First-principles data

SnAlAgS4 (Imma); DFT-r2SCAN; single-crystal elastic constant C11: 118 GPa; single-crystal elastic constant C12: 39.5 GPa; single-crystal elastic constant C13: 64.3 GPa; single-crystal elastic constant C22: 143 GPa; single-crystal elastic constant C23: 70.2 GPa; single-crystal elastic constant C33: 102 GPa
HoNdK2Te4 (P2/m); r2SCAN+rVV10 shifted to the HSE06 gap; RI (λ = 589 nm, ⊥ ab plane): 2.61; refractive index n along [010] at λ = 589 nm: 2.96; RI at 589 nm (along a): 2.96
Ga4MgSr2Ge3 (P-4m2); DFT-r2SCAN; absorption cross section per unit volume of a small sphere in water from 400 to 700 nm: 13 μm²/μm³; absorption cross section per unit volume of a small sphere in water from 700 to 1350 nm: 4.9 μm²/μm³
ZnEuCsTe3 (Cmcm); r2SCAN+rVV10; mean atoms-in-molecules (AIM) basin volume for Cs: 39.3 Å3; mean atoms-in-molecules (AIM) basin volume for Eu: 20.0 Å3; mean atoms-in-molecules (AIM) basin volume for Zn: 16.9 Å3; mean atoms-in-molecules (AIM) basin volume for Te: 48.3 Å3